When orthorhombic antipolar HfO2 (space group No. 61, Pbca) containing indium on 6.25% of its cation sites and charge-balancing oxygen vacancies on 1.56% of its O sites (clamped to the polar phase's (111) plane at 0% biaxial strain, in its own lowest orientation, one quasi-random Hf30In2O63 cell) is calculated with r2SCAN+rVV10, the effective coordination number (ECN) of In is 6.4, the mean bond length around In is 2.183 Å, the effective coordination number (ECN) of Hf is 6.7, the mean bond length around Hf is 2.130 Å, the effective coordination number (ECN) of O is 3.4 and the mean bond length around O is 2.132 Å.
When cation-deficient rocksalt ZnO with 8.33% In and 4.17% compensating vacancies on the cation sublattice (stress-free, one quasi-random Zn42In4O48 cell) is calculated with r2SCAN+rVV10, the effective coordination number (ECN) of In is 5.9, the mean bond length around In is 2.164 Å, the effective coordination number (ECN) of Zn is 5.8, the mean bond length around Zn is 2.122 Å, the effective coordination number (ECN) of O is 5.6 and the mean bond length around O is 2.128 Å.